| Formula | Space group | System | Functional | Remark | net magnetization [Bohr magnetons per atom] |
|---|---|---|---|---|---|
| CoPdNi4 | P4mm | - | DFT-r2SCAN | - | 0.87 |
| TiBrClI | P21/m | - | r2SCAN+D3(BJ) | doubtful: the cell's symmetry or starting geometry may have kept it from a lower structure | 0.04 |
| yttrium chromate(V) (YCrO4) | I41/amd | (1 1 0) facet, slab thickness = 7.5 Å | BLYP | - | 0.17 |
| Fe3Pt | - | (100) thin film, around 7 Å in thickness | DFT-PBEsol | - | 2.20 |
| SmCd2 | - | (10-10) thin film, thickness ≈ 9 Å, Li substituted for the outermost Cd | DFT-r2SCAN | - | 2.25 |
| CrNi5 (1 1 0) | P4/mmm | slab thickness = 8.6 Å | DFT-PBEsol | doubtful: the cells may be in different spin or electronic states, so their differences needn't come from the stated change | 0.48 |
| YFe2BSi | I4mm | - | DFT-HSE06 | - | 1.11 |
| BaSrLa2V2O8 | Amm2 | - | DFT-PBEsol | - | 0.26 |
| Ga2MnWO8 (0 1 0) | Cmmm | slab thickness = 10.0 Å | DFT-r2SCAN | - | 0.25 |
| CoCu2Al3 (11-20) | P3m1 | slab thickness = 5.4 Å | DFT-HSE06 | - | 0.26 |
| Fe2Co3 | - | (0001) thin film, ~8 Å thick ({111} of the parent cubic lattice), outermost Co replaced by Mn | optB88-vdW | - | 2.47 |
| trirutile-type nickel tantalate (1 0 0) | - | slab thickness = 4.7 Å | HSE12s | - | 0.22 |